Computed values

According to PBEsol ΔSCF on r²SCAN+rVV10 geometries, a surface Zr atom (bonded to 5 O, and to O of the adsorbate; 1.1 Å below the adsorbate-free surface's top heavy atom) beside intact adsorbed EtCOOH on clean (-111) face of ZrO2 in the monoclinic phase (surface coverage 0.75 nm⁻²) (remark: its lab check passed, but had no case like this; its calibration, in a metal, may not carry over; at best metastable, as a reacted form is lower; a bond of the surface opens; less sure for a transition metal in a compound) has a BE(Zr 3d5/2) relative to E_vac of the surface prior to adsorption (single-line experimental calibration) of 186.32 eV.